We ran rMS-RPBEl on Pb2FeTaO6 (I4/m) (remark: not the ground state) and found that its theoretical band gap is 0.9 eV.